We ran r²SCAN+rVV10 shifted to the HSE06 gap on Na2SrZnSb2 in Pmc21 and found that its calculated onset above band gap is 0.19 eV, its onset of direct absorption at 10 per μm is 2.12 eV, its direct absorption at 589 nm is 9.5 per μm and its efficiency of an ideal solar cell 0.5 μm thick by direct absorption is 17.8 %. When Bi6CoO8(SO4)2 in C2 is calculated with r²SCAN+U, the electrons per atom (filled shells, Bi 6s) is 1.7, the band centre from the valence band top (filled shells, Bi 6s) is -8.59 eV, the electrons per atom (filled shells, Bi 6p) is 1.3, the band centre from the valence band top (filled shells, Bi 6p) is -3.88 eV, the electrons per atom (filled shells, Co 3d) is 7.2 and the band centre from the valence band top (filled shells, Co 3d) is -2.76 eV. When Na2NiH6 in Fm-3m is calculated with r2SCAN, the calculated least direct gap is 3.69 eV. Experiment gives ZnO (hexagonal) a band gap of 3.2 eV (300 K, direct). We ran HSE06 on ZnO (zinc oxide) in Pbca and found that its calculated band gap is 2.56 eV.